Calculated properties

[optB88-vdW//rev-vdW-DF2] Co(CH2CHCH2)(CO)3 adsorbed on Co(0001) (remark: the same calculation in rev-vdW-DF2 missed its lab check): adsorption energy (negative if bound) = -2.36 eV, formation energy (against Co(s), CH4(g), H2O(g) and H2(g)) = 6.38 eV
[ωB97M-V//r2SCAN+rVV10] amorphous Al2O3 bearing 7.2 OH per nm², with adsorbed GeCl4, coverage 0.90 per nm², intact (remark: not checked against measurements; one small patch, and a learned potential made the glass; the surface is metastable, as it has a lower form; a bond of the surface opens): adsorption energy (negative if bound) = -0.95 eV
[RPA+rSE@PBEsol//r2SCAN+rVV10] amorphous SiO2 bearing 4.1 OH per nm², with adsorbed SiH4, coverage 0.69 per nm², intact (remark: not checked against measurements; one small patch, and a learned potential made the glass; the surface is metastable, as it has a lower form): adsorption energy (negative if bound) = -0.31 eV
[rev-vdW-DF2] SiI4 adsorbed on Si-terminated hexagonal MoSi2(10-11) (remark: this method missed its lab check): adsorption energy (negative if bound) = -0.75 eV, formation energy (against HI(g), SiH4(g) and H2(g)) = -3.41 eV
[rev-vdW-DF2//r2SCAN+rVV10] adsorbed ZrCl4 on the hydroxylated (-111) surface of monoclinic HfO2, with 2.3 terminal and 2.3 bridging OH groups per nm², coverage 0.76 per nm², intact (remark: not checked against measurements; at best metastable, as a reacted form is lower in r2SCAN+rVV10; a bond of the surface opens): adsorption energy (negative if bound) = -2.49 eV
[r2SCAN+rVV10//rev-vdW-DF2] AlH3 on the Al-terminated (110) surface of Al3Ti (remark: the same calculation in rev-vdW-DF2 missed its lab check): adsorption energy (negative if bound) = -2.20 eV, formation energy (against Al(s) and H2(g)) = -0.66 eV
[RPBE-D3//r2SCAN+rVV10] MeOH adsorbed on AlN(0001), with NH2 on three in four of the top Al atoms and NH3 on the rest, coverage 1.00 per nm², intact (remark: not checked against measurements; the slab has an unscreened polarization field): adsorption energy (negative if bound) = -0.40 eV
[RPA@PBEsol//r2SCAN+rVV10] HBr(ads) on bare monoclinic-phase ZrO2(-111), coverage 0.75 per nm², intact (remark: not checked against measurements; at best metastable, as a reacted form is lower in r2SCAN+rVV10): adsorption energy (negative if bound) = -0.38 eV
[HSE06-D3//r2SCAN+rVV10] hexafluorobutadiene adsorbed on Si(100)-(2×1), with one OH and one H on each dimer, and every OH on the same side of the row, coverage 0.85 per nm², intact (remark: not checked against measurements; at best metastable, as a reacted form is lower in r2SCAN+rVV10): adsorption energy (negative if bound) = -0.34 eV
[optB88-vdW//rev-vdW-DF2] HI on the (110) surface of molybdenum precovered with 6.2 iodine atoms per nm², 1.12 nm² cell (remark: the same calculation in rev-vdW-DF2 missed its lab check on clean surfaces): adsorption energy (negative if bound) = -0.28 eV
[rev-vdW-DF2] OH on clean Ta-terminated θ-TaN(0001), coverage 1.12 per nm², intact (remark: the same calculation in r2SCAN+rVV10 missed its lab check; the surface is metastable, as it has a lower form; at best metastable, as a reacted form is lower in r2SCAN+rVV10): adsorption energy (negative if bound) = -5.57 eV
[optB88-vdW//rev-vdW-DF2] SiH3OC(CH3)(CHC(CH3)(O)) adsorbed on the Ru(10-11) surface (remark: the same calculation in rev-vdW-DF2 missed its lab check; a lower, chelated state may have been missed; some starts fell apart, so it may be short-lived): adsorption energy (negative if bound) = -1.21 eV, formation energy (against CH4(g), H2O(g), SiH4(g) and H2(g)) = 3.79 eV
[RPBE-D3//r2SCAN+rVV10] BF3 on β-Si3N4(0001) with surface coverages of 6.0 NH2/nm² and 6.0 NH/nm², coverage 0.67 per nm², intact (remark: not checked against measurements): adsorption energy (negative if bound) = -1.31 eV
[RPBE-D3//r2SCAN+rVV10] atomic F adsorbed on a free sheet of graphene, coverage 0.77 per nm² (remark: not checked against measurements): adsorption energy (negative if bound) = -1.53 eV, adsorption energy (against half a free F2 molecule) = -0.55 eV
[rev-vdW-DF2] Al3Sc(111) slab with Al/Sc termination carrying adsorbed Al(N(CH3)2)(CH3)2 (remark: this method missed its lab check): adsorption energy (negative if bound) = -1.65 eV, formation energy (against Al(s), CH4(g), NH3(g) and H2(g)) = 1.19 eV
[rev-vdW-DF2//r2SCAN+rVV10] H2O adsorbed on hydroxylated anatase TiO2(001) with 4.7 × 10¹⁴ terminal OH per cm², coverage 0.78 per nm², intact (remark: not checked against measurements; the real surface's reconstruction is left out): adsorption energy (negative if bound) = -0.67 eV